First-principles data

hybrid DFT (HSE06) predicts that an interstitial F atom (Fᵢ) in cubic diamond (C) (charge -1) (remark: from a small supercell, whose images affect the defect strongly; rough, as an atom is too loosely held to be harmonic) has an on-site force constant of F (softest direction) of 4.8 eV/Å², an on-site force constant of F (intermediate direction) of 5.1 eV/Å² and an on-site force constant of F (stiffest direction) of 96.9 eV/Å².